Calculated properties

With HSE06@PBE, we obtain for the (001) surface of GeSi3 (C2/m) (13.4 Å film, hydrogen-capped) an E$_{vac}$ − E$_{CBM}$ of 3.4 eV.